Computed values

- ceria (CeO2) (space group Fm-3m): r²SCAN highest phonon at Γ with LO-TO splitting 542 cm⁻¹, LO phonon at Γ 542 cm⁻¹ [expt.: zone-centre LO phonon = 585 cm⁻¹ (fluorite)]
- periclase (magnesium monoxide): RPBE highest phonon at Γ with LO-TO splitting 662 cm⁻¹, LO phonon at Γ 662 cm⁻¹ [expt.: zone-centre LO phonon = 718 cm⁻¹ (NaCl type)]
- disodium trititanate (space group P2$_{1}$/m, monoclinic): r²SCAN, harmonic highest phonon at Γ with LO-TO splitting 955 cm⁻¹
- sanmartinite (zinc tungsten oxide): PBE0 highest phonon at Γ with LO-TO splitting 929 cm⁻¹
- scheelite-type calcium molybdenum oxide (space group I4$_{1}$/a, tetragonal): PBE0 highest phonon at Γ with LO-TO splitting 944 cm⁻¹
- wurtzite ZnO (space group P63mc): r²SCAN0 highest phonon at Γ with LO-TO splitting 611 cm⁻¹ [expt.: zone-centre LO phonon = 72 meV, or 581 cm⁻¹ (hexagonal, 300 K)]
- wolframite-type MgWO4 (space group P2/c): r²SCAN+D4 highest phonon at Γ with LO-TO splitting 928 cm⁻¹
- diamond-cubic germanium: MS2 (remark: the same as without the splitting, since it has no polar mode) highest phonon at Γ with LO-TO splitting 297 cm⁻¹ [expt.: zone-centre LO phonon = 300 cm⁻¹ (diamond, degenerate with TO)]
- rock-salt argentous fluoride: r²SCANh highest phonon at Γ with LO-TO splitting 304 cm⁻¹, LO phonon at Γ 304 cm⁻¹ [expt.: zone-centre LO phonon = 9.6 THz (NaCl structure)]
- ZnCo2O4 (space group Fd-3m): r²SCAN+U, harmonic highest phonon at Γ with LO-TO splitting 730 cm⁻¹
- cubic perovskite potassium trifluorocobaltate(II): r²SCAN+U (remark: with HSE06's ε∞) highest phonon at Γ with LO-TO splitting 527 cm⁻¹
- galena (lead monosulfide): revPBE highest phonon at Γ with LO-TO splitting 205 cm⁻¹, LO phonon at Γ 205 cm⁻¹ [expt.: zone-centre LO phonon = 212 cm⁻¹ (NaCl type, 300 K)]
- GdFeO3 (space group Pnma): PBE+U highest phonon at Γ with LO-TO splitting 596 cm⁻¹
- dodecacalcium hepta-aluminate (space group I-4, tetragonal): BLYP highest phonon at Γ with LO-TO splitting 883 cm⁻¹
- B1 ytterbium(II) telluride: revPBE+D3 (remark: the same as without the splitting, since it is a metal in revPBE+D3) highest phonon at Γ with LO-TO splitting 131 cm⁻¹ [expt.: zone-centre LO phonon = 145 cm⁻¹ (IR)]
- Ti3GeC2 (space group P63/mmc): optB86b-vdW (remark: the same as without the splitting, since it is a metal in optB86b-vdW) highest phonon at Γ with LO-TO splitting 669 cm⁻¹